DFT results

Crystal & Case & Functional & Remark & Result \\
\hline
amorphous InGaZnO$_{4}$ quenched at 3 K/ps & O atom (bonded to 2 In, 1 Ga and 1 Zn; 3.63 Å from the defect) at an O vacancy (charge 0; the missing O was bonded to 1 In and 2 Ga; nearest metals Ga at 1.7 Å, In at 1.9 Å, Ga at 2.4 Å, In at 3.3 Å and Ga at 3.4 Å) & r2SCAN & such values missed their lab check; a learned potential made the glass & quadrupole coupling C_Q of ¹⁷O -3.07 MHz; field-gradient asymmetry η 0.47 \\
CF$_{3}$COOH adsorbed on amorphous SiO$_{2}$ with 4.1 F per nm² & molecularly adsorbed at 0.69 per nm² & ωB97M-V//r2SCAN+rVV10 & not checked against measurements; one small patch, and a learned potential made the glass; the surface is metastable, as it has a lower form & adsorption energy (negative if bound) -0.62 eV \\